orthorhombic CuPt2Co2(110) (Imm2, #44), slab thickness = 4.3 Å | HSE06 hybrid DFT (remark: doubtful: the run may have ended in a false, metastable or unconverged electronic or spin state) | density of states within about 0.2 eV of the Fermi level 0.346 states/eV per atom | spin polarisation near the Fermi level -7.60 % | largest spin moment on one atom 2.284 μB